Computed values

Q: What does PBEsol give for MgGeAsP (space group I2$_{1}$2$_{1}$2$_{1}$, No. 24)?
A: The directionally averaged hole effective mass (harmonic mean) is 0.209 m0, the polycrystalline shear modulus in the Voigt-Reuss-Hill approximation is 27.41 GPa, the Hill-averaged Young's modulus is 71.68 GPa, the Γ-point frequency of the computational cell's topmost phonon branch is 362.5 cm^-1, the ΔE$_{mix}$ vs. I-42d MgGeP$_{2}$ and I-42d MgGeAs$_{2}$ is 3.925 meV/atom and the Poisson's ratio (Hill) is 0.308.

Q: What does HSE06 give for SrGeNb2O8 (space group C2/m) (-3% biaxial strain in the (001) plane)?
A: The lattice parameter a is 8.613 angstrom, the length of lattice vector b is 5.602 angstrom, the c-axis lattice parameter is 7.309 angstrom, the theoretical density is 4.465 g cm⁻³, the average nearest-neighbor distance ⟨d$_{NN}$⟩ is 1.883 angstrom and the shortest Ge–neighbor distance in the first coordination shell is 1.834 angstrom.

Task: estimate the vdW-DF3-opt1 result for Ti3InN (space group Pm-3m) (+2% biaxial strain in the (001) plane, other dimensions held).
Answer: lowest optical phonon frequency at Γ (imaginary shown as negative) 159.4 cm^-1

Q: What does PBEsol give for the yttrium lanthanum indium oxide Y$_{2}$LaInO (space group P4/mmm, No. 123) (remark: without LO-TO splitting)?
A: The highest optical phonon frequency at Γ is 390 cm^-1.

Task: estimate the r2SCAN result for the cesium potassium osmium oxide CsKOsO$_{4}$ (space group I-4, No. 82) (lattice parameters set to CsRbOsO$_{4}$ values).
Answer: theoretical bandgap 1.59 eV

Q: What does PBEsol give for Zn2PtAg (space group Pmmm)?
A: The volume per atom is 14.6 Å³/atom.

Task: estimate the WC result for ordered KMg$_{0.5}$Cd$_{0.5}$P (space group P-4m2, No. 115).
Answer: volume per atom 24.7 Å³/atom

Q: What does r2SCANh give for Sr$_{3}$Sc$_{2}$O$_{5}$Te (space group P4/mmm, No. 123)?
A: The strong-absorption onset (α = 10 μm⁻¹) is 4.546 eV, the 589 nm reflectivity is 14.08 %, the RI at 589 nm is 2.201, the k (589 nm) is 0.000, the RI at 193 nm is 2.444 and the k (193 nm) is 1.144.

Task: estimate the HSE06 result for In$_{2}$Al$_{2}$N$_{3}$As (space group Pm, No. 6) (biaxially strained by -3% in the (001) plane).
Answer: theoretical bandgap 0.00 eV

Task: estimate the PBEsol result for intermetallic Hf$_{2}$MoNi (space group P4/mmm, No. 123).
Answer: density of states within about 0.2 eV of the Fermi energy 0.862 states/eV per atom, average Fermi velocity 3.551 10⁵ m/s, polycrystalline shear modulus in the Voigt-Reuss-Hill approximation 61.60 GPa, Hill-averaged Young's modulus 164.4 GPa, elastic stiffness coefficient c$_{11}$ 257.6 GPa and elastic stiffness coefficient c$_{12}$ 138.3 GPa

Q: What does LDA give for RbLi2Sb (space group Amm2)?
A: The volume per atom is 28.4 Å³/atom.

Task: estimate the rVV10 result for ordered ZrTe$_{0.5}$Se$_{0.5}$ (space group Imma, No. 74).
Answer: volume per atom 24.7 Å³/atom